monoclinic HfO2 (space group P21/c), S on O's site next to W on Hf's site, charge 0, spin 1, on the O site with 3 Hf at a mean 2.08 Å, about C1 symmetry, nucleus: W with 6 O at 2.07 to 2.18 Å and 1 S at 2.28 Å, part of the defect and with the most spin
functional: DD-PBE0 on HSE06 geometries
remark: transition-metal guests' couplings missed their lab check; the orbital term is left out, and may be large; the isotropic part lacks core polarization
anisotropic ¹⁸³W hyperfine coupling constant b (A∥ = a + 2b): 10.1 MHz